DFT results

| compound | space group | case | theory | remark | result |
|---|---|---|---|---|---|
| copper | Fm-3m | random distribution of F on the Cu sublattice, 2.9 per 100 lattice sites | LDA on PBEsol geometries | many defects may have changed form on relaxing | density of states at the Fermi level 0.29 states/(eV atom) |
| In-Zn-O in the amorphous phase (In:Zn at. ratio 2:1) | - | In atom (bonded to 6 O at 2.11 to 2.40 Å), defect-free, quenched sample 7 | DFT (r2SCAN) | such values missed their lab check, which had only other elements; a learned potential made the glass | quadrupole coupling C_Q of ¹¹⁵In -141 MHz; field-gradient asymmetry η 0.56 |